DFT results

At the PBEsol ΔSCF on r2SCAN+rVV10 geometries level, a Cl atom (no bond to the surface; accepting 3 H bonds from O) of reacted SiCl4 (split into Cl3Si (on Hf and O) and Cl (with no bond to the surface)) on hydroxylated (-111) facet of m-HfO2 bearing 2.3 terminal and 2.3 bridging OH groups plus 2.3 adsorbed H2O per nm² (coverage = 0.76/nm2) (remark: not checked against measurements; other products may be lower) shows an E_B(Cl 2p3/2) − E_B(Cl 2p3/2, Cl bonded to Si in SiCl4 gas) of -4.34 eV.